Computed values

Crystal	Space group	Functional	Mean Ba Bader volume [Å³]	Mean Rh Bader volume [Å³]	Mean Cu Bader volume [Å³]	Mean Zn Bader volume [Å³]
cubic Ba₂CuRhZn₆	Fm3̄m	r2SCAN	27.5	23.2	17.0	21.2